Simulation summary

1. barium copper vanadium oxide (BaCuV₂O₇) (Pnma, no. 62): r2SCAN shifted to the HSE06 gap static index of refraction (electronic only) 1.97, electronic dielectric constant 3.87, refractive index n (λ = 589 nm) 2.01, long-wavelength birefringence 0.112, Δn at 589 nm 0.113, Abbe number 32
2. Ti-Mo-In compound Ti₅Mo₄In (P4/mmm, no. 123): r2SCAN reflectivity at 450 nm 52 %, reflectivity at 550 nm 51 %, reflectivity at 633 nm 54 %, reflectivity at 650 nm 55 %
3. silver zirconium fluoride (Ag₇Zr₆F₃₁) (R3̄, no. 148): r2SCAN EFG V_zz (Zr) 8.64 ×10²¹ V/m², Zr quadrupolar asymmetry parameter η_Q 0.12, Zr quadrupolar coupling magnitude 36.8 MHz, highest Zr NQR frequency 11.0 MHz
4. yttrium hafnium oxide (Y₂HfO₅) (Pnma, no. 62): r2SCAN average QTAIM charge of Y 2.26 e, average QTAIM charge of Hf 2.60 e, average QTAIM charge of O -1.42 e